Simulation summary

We ran DFT (r2SCAN) on a Ga atom (bonded to 5 O; 3.08 Å from the defect) at an O vacancy holding one H (charge +1; as H on metal; the missing O was bonded to 3 Ga; nearest metals Ga at 1.7 Å, Ga at 2.7 Å, Ga at 2.8 Å, Ga at 3.1 Å and Ga at 3.4 Å) in amorphous oxide of Ga and Zn in the atomic ratio 5:1 (remark: such values missed their lab check; a learned potential made the glass) and found that its ⁷¹Ga QCC (C_Q) is 16.0 MHz and its η (EFG) is 0.57.